Computed values

Formula & Space group & Theory & Bulk modulus K [GPa] \\
\hline
Hf2Nb2C3N & Pmmm & GGA-PBEsol & 283 \\